* Mg2Ga (space group No. 189): r2SCAN-L density of states within about 0.4 eV of the Fermi energy 0.401 states/eV per atom